First-principles data

Q: What does PBEsol+U give for orthorhombic ordered Hf0.5Zr0.25Ti0.25O2 (C222)?
A: The enthalpy of mixing ΔH_mix from the I-4m2 end members HfTiO4 and HfZrO4 is 5.807 meV per atom.